| crystal | symmetry | method | formation energy [eV per atom] |
|---|---|---|---|
| YAl3InN5 | Imm2, #44 | DFT-PBE | -0.9 |
| Cd2Zn3O5 | R3m | DFT-PBE | -1.2 |
| HfWSiGe | Pmmm, #47 | DFT-r2SCAN | 0.0 |
| SrCaVO4 | I4mm | DFT-PBEsol | -2.9 |